Calculated properties

HfZrO4 [Pc], C on O's site next to Sr on Hf's site, polar orthorhombic phase, Hf and Zr in alternate (001) planes, charge -1, spin 1/2, on the O site with 2 Hf and 1 Zr at a mean 2.11 Å, about C1 symmetry, nucleus: Zr with 7 O at 2.05 to 2.30 Å, 3.55 Å from the atom with the most spin by r2SCAN on HSE06 geometries -> quadrupolar coupling constant of ⁹¹Zr -28.5 MHz, Voronoi atomic spin population ρ 0.009 electrons
baddeleyite (zirconium oxide), C-Nb pair (C_O–Nb_Zr), charge 0, spin 1/2, on the O site with 4 Zr at a mean 2.21 Å, about C1 symmetry, nucleus: Zr with 6 O at 2.04 to 2.29 Å and 1 C at 2.38 Å, 2.38 Å from the atom with the most spin by PBEsol on HSE06 geometries (remark: not checked against measurements; this charge is never the stable one) -> quadrupolar coupling constant of ⁹¹Zr -21.2 MHz
zirconium orthosilicate (ZrSiO4) [I41/amd], P-H pair (P_Si–H_i), charge -1, spin 1/2, about C1 symmetry, nucleus: Zr with 8 O at 2.20 to 2.36 Å, with the most spin by PBEsol on HSE06 geometries (remark: not checked against measurements; this charge is never the stable one) -> quadrupolar coupling constant of ⁹¹Zr -31.0 MHz